Simulation summary

## wurtzite gallium nitride [P6$_3$mc, #186], B atom occupying a Ga lattice site neighboring a Ga vacancy (BGa–VGa), charge -1, spin 1, about C1 symmetry, nucleus: Ga with 4 N at 1.93 to 1.99 Å, 1.99 Å from the atom with the most spin
r2SCAN on HSE06 geometries results
remark: the isotropic part lacks core polarization; in a test radical the isotropic part was over 25% off the all-electron value
gallium-69 contact hyperfine constant: -49.9 MHz
dipolar hyperfine coupling T(⁶⁹Ga) (A∥ = A$_{iso}$ + 2T): -1.06 MHz

## beta-gallium(III) oxide, native O interstitial (O$_{i}$), charge -1, spin 1/2, about Ci symmetry, nucleus: Ga with 4 O at 1.81 to 1.86 Å, 6.06 Å from the atom with the most spin, mean of 2 alike
PBEsol on HSE06 geometries results
remark: this charge is never the stable one; the isotropic part lacks core polarization
gallium-69 contact hyperfine constant: 10.2 MHz
dipolar hyperfine coupling T(⁶⁹Ga) (A∥ = A$_{iso}$ + 2T): 0.90 MHz

## IGZO [P2/m, #10], Li atom occupying a Zn lattice site (LiZn), Ga and Zn ordered in rows, charge 0, spin 1/2, about C1 symmetry, nucleus: Ga with 5 O at 1.87 to 2.12 Å, 1.91 Å from the atom with the most spin
DFT-HSE06 results
remark: the isotropic part lacks core polarization
gallium-69 contact hyperfine constant: -82.6 MHz
dipolar hyperfine coupling T(⁶⁹Ga) (A∥ = A$_{iso}$ + 2T): -1.11 MHz